Computed values

Crystal & Space group & Case & Method & Remark & Result \\
\hline
SiH3(ads) on the mixed Si–Ti termination of C54-TiSi2(131) (unit cell edges a < b < c) & - & - & rev-vdW-DF2 & - & shortest bond from adsorbate Si to surface Si 2.49 Å; shortest bond from adsorbate Si to surface Ti 2.75 Å; shortest bond from adsorbate H to surface Ti 1.91 Å; longest Si-H bond length within the adsorbate 1.68 Å \\
Ge(111):Cl with one Cl per top Ge & - & etch step (*Ge)2GeCl2 + HCl(g) → (*Ge)GeCl3 + *GeH (HCl breaking the Ge-Ge back bond; once the site has reacted with 1 HCl), lateral cell area of 1.25 nm² & HSE06-D3(BJ)//r²SCAN+rVV10 & r2SCAN+rVV10 missed its lab check on barriers; a barrierless path may exist; a higher saddle may lie on the way; includes the strain of a crowded layer; other bonds change too; the product isn't quite the equation's; the saddle covers only a later part of the step; the saddle covers only part of the step & reverse barrier 1.20 eV \\
copper (Cu) & No. 225 & Zn substituting for Cu at an intrinsic stacking fault (ISF) on (111) & PBEsol on r²SCAN geometries & not checked against measurements & segregation energy (on the site nearest the fault plane, negative if bound) -0.033 eV \\
α-gallium nitride & - & sodium at the gallium position (NaGa), charge 0, spin 1, about Cs symmetry, nucleus: Ga with 4 N at 1.89 to 1.98 Å, 4.8 Å from the atom with the most spin, mean of 3 alike & r²SCAN on HSE06 geometries & the isotropic part lacks core polarization; in a test radical the isotropic part was over 25% off the all-electron value & isotropic ⁶⁹Ga hyperfine coupling a -11.6 MHz; axial ⁶⁹Ga hyperfine coupling b (A∥ = a + 2b) 0.52 MHz \\
aqueous half-reaction [Co(NH3)(H2O)5]³⁺ + e⁻ ⇌ [Co(NH3)(H2O)5]²⁺ & - & - & ωB97M-V/C-PCM//B3LYP-D4 with no outer waters and a literature proton hydration energy & the same calculation in ωB97M-V/SMD missed its lab check & standard reduction potential vs SHE 3.12 V \\
interstitial O in amorphous Ga-Zn oxide (Ga:Zn = 1:5) & - & at a site where it rests at charge 0 as a peroxide ion, with O bonded to Zn at 2.01 Å, Zn at 2.05 Å, Zn at 2.08 Å, and O bonded to Zn at 2.00 Å, Zn at 2.14 Å & r²SCAN & a learned potential made the glass; not checked against measurements, and a related check on crystals missed; a single hole may be bound too weakly; one site in one model; includes a lasting rearrangement of the glass; a lower form of another sort isn't counted & effective correlation energy U -0.68 eV \\
initially bare NiO(100), after replacing 2.9 O per nm² by 2 Cl each & - & reaction O(surface) + 2 HCl(g) → 2 Cl(surface) + H2O(g), lateral cell area of 1.38 nm² & RPBE//r²SCAN+rVV10 & not checked against measurements; a rebuilt layer, which a real surface needn't reach & mean reaction energy (from zero up to this coverage) -1.16 eV; mean reaction energy (from 0.7 per nm² up to this coverage) -1.24 eV \\
the gas-phase dissociation TaF2Cl2 → TaFCl2 + F & - & - & CCSD(T)//ωB97X-D3(BJ) & not checked against measurements; a ground state's spin is unsure & bond dissociation energy at 0 K 5.78 eV \\
Si2H6/a-SiO2 with 4.1 surface Si-CH3 groups per nm² & - & undissociated, 0.69 molecules/nm² & r²SCAN+rVV10 & one small patch, and a learned potential made the glass & shortest nonbonded distance from adsorbate Si to surface H 3.21 Å; largest change in Si-H bond length on adsorption 0.005 Å; largest change in Si-Si bond length on adsorption 0.004 Å \\
TiN(100) (bare) vs. a-Si3N4 (NH2: 4.3 nm⁻², NH: 4.3 nm⁻²) & - & initial uptake of RuO4 after the inhibitor acetylacetone (enol) (100 Pa; a layer with a one-molecule gap in each cell wherever it stays), precursor partial pressure 10 Pa & transition-state theory on rev-vdW-DF2//r²SCAN+rVV10 (no better than guessing on published processes) & this method missed its lab check on sticking probabilities; first steps on ideal surfaces, not a film's selectivity; one patch of a glass that a learned potential made; the limits are for a further step that takes 1 s or no time; the slab has a lower form; this approach missed its lab check on selectivity; uptake on TiN(100) is rough & lower limit of log10 of the uptake rate on TiN(100) over that on Si3N4 (350 °C) 7.8; upper limit of log10 of the uptake rate on TiN(100) over that on Si3N4 (350 °C) 10.1 \\
pristine NiSi(010) in the Pnma setting with b as the smallest lattice parameter & - & C atom (in C5CrO5; bonded to O and Cr, and to Ni of the surface) of reacted Cr(CO)6 (split into C5CrO5 (on Ni and Si) and CO (on Ni)), θ = 0.89 nm⁻² & RPBE ΔSCF on r²SCAN+rVV10 geometries & its lab check passed, but had no case like this; the thin slab distorts; the surface is metastable, as it has a lower form; other products may be lower & core-level C 1s binding energy (from the Fermi level, calibrated to one measured line) 285.74 eV \\
gaseous BMe2(OSiMe3) & - & - & PBE0-D3(BJ) & - & B-C distance (centre to ligand) 1.579 Å; B-O distance (centre to ligand) 1.359 Å; intrinsic atomic orbital charge on the central B 0.50 e; Bader charge on the central B 2.14 e \\